Calculated properties

Co₈NbHf₂Sc (space group R3m, rhombohedral) / DFT-r2SCAN / average volume per atom 13.4 Å3/atom
Zr7Pb3C4H4 (space group R-3m) / DFT-PBEsol / average volume per atom 14.7 Å3/atom
Pd15B2 (space group P3) / DFT-r2SCAN / average volume per atom 14.2 Å3/atom
Al₅ZnIr₆ (space group P4/mmm, tetragonal) / DFT-r2SCAN / average volume per atom 13.4 Å3/atom